First-principles data

According to rev-vdW-DF2, the H-transfer step from adsorbed COH to the Mo(110) surface, COH* → CO* + H* (remark: this method missed its lab check) has a forward activation barrier from the adsorbed reactant of 0.88 eV.
At the rev-vdW-DF2 level, the reaction CHCCHCCHCHO* → CHCCHCCHCO* + H* on Ru(0001) (remark: this method missed its lab check) shows a forward activation barrier from the adsorbed reactant of 0.07 eV and a transition-state energy relative to the gas-phase reactant of -6.34 eV.